We ran r2SCAN + T-matrix and Boltzmann transport on rhenium incorporated on the aluminum sublattice in corundum (Al<sub>2</sub>O<sub>3</sub>) (defect density 1e20 cm-3, +1 charge state, 3 unpaired spins, electron-phonon scattering not included) (remark: this method missed its lab check on dopants that give free carriers; the defect's scattering is probably a little low; leaves out scattering by the defect's spin or reorientation) and found that its average rate of phonon scattering by defects at 2 THz from bond-stiffness changes alone is 0.33 ns⁻¹, its average rate of phonon scattering by defects at 3 THz from bond-stiffness changes alone is 1.8 ns⁻¹, its average rate of phonon scattering by defects at 4 THz from bond-stiffness changes alone is 5.8 ns⁻¹, its average rate of phonon scattering by defects at 6 THz from bond-stiffness changes alone is 26 ns⁻¹, its average rate of phonon scattering by defects at 8 THz from bond-stiffness changes alone is 52 ns⁻¹ and its average rate of phonon scattering by defects at 12 THz from bond-stiffness changes alone is 110 ns⁻¹.